Calculated properties

ordered Mg2Si0.25Ge0.75 (space group No. 221); DFT-LDA; polycrystalline transverse sound velocity: 3.918 km s⁻¹; θ_D from elastic constants: 467.8 K
zinc blende AsGa, -2.4% uniaxial strain parallel to [110]; GFN1-xTB (tight binding); lowest zone-centre optic mode frequency (negative when imaginary): 213.3 cm^-1